an optimally tuned hybrid gives CaTiN₂ (calcium titanium nitride) [Pmmn] a calculated band gap of 1.86 eV.
HSE06 predicts that Pb₃AgSbTe₅ [R3m] has a calculated band gap of 0.64 eV.
G0W0 with spin-orbit coupling gives KAgO2 [Cmcm] a calculated band gap of 3.27 eV.
r2SCAN+rVV10 predicts that KMg₄As₃ (potassium magnesium arsenide) [R-3m] has a calculated band gap of 1.35 eV.
DD-r2SCANH with spin-orbit coupling predicts that Bi₂LuO₄I [P4/mmm] has a calculated band gap of 2.35 eV.
HSE06 predicts that Bi₂O₂S [Pnnm] has a calculated band gap of 1.55 eV.
HSE06 gives Li₃Be₂I₇ (lithium beryllium iodide) [Cmce] a calculated band gap of 4.38 eV.
r2SCANh predicts that γ-MoC has a calculated band gap of 0.00 eV. In experiments on MoC (NaCl type, Fm-3m), the band gap is 0 eV (a metal, no gap).